First-principles data

r2SCAN gives SnGe (P63mc) a mass per unit volume of 5.530 g cm⁻³, a nearest-neighbor distance averaged over all atoms of 2.649 angstrom, an a-axis lattice constant of 4.317 angstrom, a unit cell dimension c of 7.119 angstrom and a shortest distance between tin and a neighbouring atom of 2.649 angstrom.